Simulation summary

CaMg(PO4)F (C2/c) | r2SCAN meta-GGA | ΔE(VB1–VB2): 0.00 eV
NaHCl2 (R-3m) | r2SCAN meta-GGA | ΔE(VB1–VB2): 0.00 eV
C₁₂H₂₄S₄ (P2₁) | r²SCAN+rVV10 | ΔE(VB1–VB2): 0.00 eV
YOBr (P4/nmm) | r²SCAN+rVV10 | ΔE(VB1–VB2): 0.06 eV
SrHfS₃ (Pmc2₁) | r2SCAN meta-GGA | ΔE(VB1–VB2): 0.00 eV
Sr₂Mg₂As₃ (C2/m) | r²SCAN+rVV10 | ΔE(VB1–VB2): 0.40 eV
Cs₄Ga₂S₅ (P1̄) | r²SCAN+rVV10 | ΔE(VB1–VB2): 0.00 eV
Ra₂Pb₃O₈ (C2/m) | r2SCAN meta-GGA | ΔE(VB1–VB2): 0.19 eV